SrRuSn3 [I4mm], on the lattice of SrNiSn3; optB88-vdW; D(E) averaged from about 0.2 eV below to about 0.2 eV above E_F 0.679 states/eV per atom
Mo8Ir [I4/mmm], on the lattice of V8Ir; r²SCAN; D(E) averaged from about 0.2 eV below to about 0.2 eV above E_F 0.837 states/eV per atom
rhombohedral perovskite LaCuO3, +1% biaxial strain in the (0001) plane; r²SCAN; D(E) averaged from about 0.2 eV below to about 0.2 eV above E_F 0.262 states/eV per atom; strain energy 1.821 meV/atom; average of the two in-plane principal stresses (tension taken as positive) 2.765 GPa
CsEuTe2 [P63/mmc], -2.4% uniaxial strain along [0001]; GGA-PBEsol; D(E) averaged from about 0.2 eV below to about 0.2 eV above E_F 1.327 states/eV per atom; near-E_F spin polarization 82.15 %; max. atomic spin moment m_s 6.352 Bohr magnetons; strain energy 1.703 meV/atom; uniaxial stress σ (positive in tension) -0.581 GPa
AgCeCu2 [P63/mmc]; GGA-PBEsol (remark: doubtful: the average over energy may be far from the value at the Fermi level itself, and can even change the other way); D(E) averaged from about 0.2 eV below to about 0.2 eV above E_F 2.026 states/eV per atom
MoRh [P4/mmm], -2.4% biaxial strain in the (001) plane, other dimensions held; LDA; D(E) averaged from about 0.2 eV below to about 0.2 eV above E_F 0.521 states/eV per atom; mean magnitude of the group velocity on the Fermi surface 7.452 10⁵ m/s
Ba2TaNbO6 [P4/mmm]; r²SCAN; D(E) averaged from about 0.2 eV below to about 0.2 eV above E_F 0.259 states/eV per atom
Ni3Sn4 [C2/m], -1.2% uniaxial strain along [100]; r2SCAN+rVV10 (remark: doubtful: the average over energy may be far from the value at the Fermi level itself, and can even change the other way); D(E) averaged from about 0.2 eV below to about 0.2 eV above E_F 0.387 states/eV per atom
MgCo2Sn [P4/mmm]; N12-SX; D(E) averaged from about 0.2 eV below to about 0.2 eV above E_F 0.159 states/eV per atom; mean magnitude of the group velocity on the Fermi surface 9.539 10⁵ m/s
Sc4FePt [P4/mmm]; r²SCAN; D(E) averaged from about 0.2 eV below to about 0.2 eV above E_F 0.710 states/eV per atom
Ba2PtCu [R3m], -0.75% biaxial strain in the (0001) plane; optB88-vdW; D(E) averaged from about 0.2 eV below to about 0.2 eV above E_F 0.891 states/eV per atom; mean magnitude of the group velocity on the Fermi surface 3.177 10⁵ m/s; strain energy 0.700 meV/atom; average of the two in-plane principal stresses (tension taken as positive) -0.544 GPa
Mo3PtB4 [Pmmm], +1.5% uniaxial strain along [100]; WC; D(E) averaged from about 0.2 eV below to about 0.2 eV above E_F 0.486 states/eV per atom
ordered In0.5Ga0.5As [R-3m]; BLYP; D(E) averaged from about 0.2 eV below to about 0.2 eV above E_F 0.565 states/eV per atom; mean magnitude of the group velocity on the Fermi surface 7.654 10⁵ m/s
ScGe2 [C2/m]; SCAN+rVV10; D(E) averaged from about 0.2 eV below to about 0.2 eV above E_F 0.294 states/eV per atom
Mn3Co4Al [Cmmm], +1.5% biaxial strain in the (001) plane; GAM; D(E) averaged from about 0.2 eV below to about 0.2 eV above E_F 1.135 states/eV per atom; near-E_F spin polarization -12.42 %; max. atomic spin moment m_s 3.068 Bohr magnetons
MgZrSc5Sn [Amm2]; LDA; D(E) averaged from about 0.2 eV below to about 0.2 eV above E_F 1.693 states/eV per atom
Hf5Te4 [I4/m], +1% biaxial strain in the (001) plane, other dimensions held; r²SCAN; D(E) averaged from about 0.2 eV below to about 0.2 eV above E_F 0.542 states/eV per atom; strain energy 2.747 meV/atom; average of the two in-plane principal stresses (tension taken as positive) 1.757 GPa
LaLi3Al2 [P6/mmm]; HSE12s; D(E) averaged from about 0.2 eV below to about 0.2 eV above E_F 0.573 states/eV per atom
Tm2O2Se [P-3m1], on the lattice of Tm2O2S; GGA-PBEsol; D(E) averaged from about 0.2 eV below to about 0.2 eV above E_F 2.929 states/eV per atom; near-E_F spin polarization -95.58 %; max. atomic spin moment m_s 1.744 Bohr magnetons
MnAu6Zn [C2/m]; WC; D(E) averaged from about 0.2 eV below to about 0.2 eV above E_F 0.372 states/eV per atom; near-E_F spin polarization -24.54 %; max. atomic spin moment m_s 3.876 Bohr magnetons
FeCuGa2 [P4/mmm], +2.4% uniaxial strain along [001]; r²SCAN (remark: doubtful: it relaxed to a cell whose proportions differ from the given one's by over 8%); D(E) averaged from about 0.2 eV below to about 0.2 eV above E_F 0.329 states/eV per atom; mean magnitude of the group velocity on the Fermi surface 6.422 10⁵ m/s; near-E_F spin polarization -12.38 %; max. atomic spin moment m_s 2.519 Bohr magnetons; strain energy 1.562 meV/atom; uniaxial stress σ (positive in tension) 2.224 GPa
Ge9Sn [I-4], -0.8% biaxial strain in the (001) plane; GFN1-xTB (tight binding); D(E) averaged from about 0.2 eV below to about 0.2 eV above E_F 0.021 states/eV per atom; strain energy 1.085 meV/atom; average of the two in-plane principal stresses (tension taken as positive) -0.855 GPa
Fe [Fm-3m], +3.6% shear strain between [001] and [110]; r2SCAN-L; D(E) averaged from about 0.2 eV below to about 0.2 eV above E_F 1.195 states/eV per atom; mean magnitude of the group velocity on the Fermi surface 4.120 10⁵ m/s; near-E_F spin polarization 20.17 %; max. atomic spin moment m_s 1.041 Bohr magnetons; strain energy 21.85 meV/atom; σ_shear 8.096 GPa [experiment: unstrained Fe (γ (fcc), Fm-3m): ordered moment = 0.7 μB (for Fe, approximate, metastable γ-Fe at low temperature)]
TiCo5Al4 [P4/mmm], +3% uniaxial strain along [110], other dimensions held; r²SCAN; D(E) averaged from about 0.2 eV below to about 0.2 eV above E_F 0.436 states/eV per atom; near-E_F spin polarization 57.58 %; max. atomic spin moment m_s 0.772 Bohr magnetons